Simulation summary

| Crystal | Symmetry | Theory | Static k value |
|---|---|---|---|
| GdCuOSe | P4/nmm | r²SCAN and HSE06 | 19 |
| ilmenite sodium bismuthate | R-3 | r²SCAN | 10 |
| CaEr2S4 | Pnma | r²SCAN | 15 |
| triclinic tribarium tungstate | P-1 | r²SCAN | 23 |
| gamma-lithium metaborate | - | r²SCAN | 8 |
| orthorhombic BaFe2P2O7F2 | Pmmn | r²SCAN+U and HSE06 | 9 |
| tetragonal Bi2YO4Br | P4/mmm | r²SCAN | 24 |
| hexagonal KAs4O6I | P6/mmm | r²SCAN and r²SCAN+rVV10 | 10 |
| trigonal ZnCuYAs2 | P3m1 | r²SCAN | 27 |
| YSc(AsO4)2 | I-4m2 | r²SCAN | 12 |
| rhombohedral thallium(I) iodate | R3m | r²SCAN | 24 |
| paracostibite cobalt antimony sulfide | - | r²SCAN | 27 |
| Fe2GeS4 | Pnma | r²SCAN and HSE06 | 12 |
| monoclinic AlAgGe2O6 | C2/c | r²SCAN | 8 |
| orthorhombic AlBiBa2Se5 | Cmc21 | r²SCAN and r²SCAN+rVV10 | 20 |
| rhombohedral ordered Mg0.5Hg0.5Se | R3m | r²SCAN and r²SCAN+rVV10 | 13 |
| tetragonal YInP2O8 | I-4m2 | r²SCAN | 9 |
| monoclinic NdK2P5O15 | Cc | r²SCAN | 7 |
| Sr3AsN | Imma | r²SCAN and r²SCAN+rVV10 | 27 |
| cubic Cu3Y3Sb4 | I-43d | r²SCAN | 31 |
| Ag2CdSiSe2S2 | Fmm2 | r²SCAN | 10 |
| monoclinic SnRhTi | Cm | r²SCAN | 36 |
| triclinic Gd3NCl6 | P-1 | r²SCAN and HSE06 | 12 |
| CuZnPtO4 | Imma | r²SCAN and HSE06 | 9 |
| Ca3TaN3 | Cmcm | r²SCAN | 18 |
| tetragonal Fe2Sr2OS2F2 | I4/mmm | r²SCAN and HSE06 | 16 |
| kurgantaite SrCaB5O9Cl·H2O | - | r²SCAN | 11 |
| ZrP2S6 | Fdd2 | r²SCAN and r²SCAN+rVV10 | 8 |
| CuZn2AlTe4 | I-42m | r²SCAN and r²SCAN+rVV10 | 10 |
| inverse spinel zinc orthostannate | P4122 | r²SCAN | 11 |
| Cs2LiVO4 | Cmc21 | r²SCAN | 8 |
| tetragonal thorium nitride chloride | P4/nmm | r²SCAN | 23 |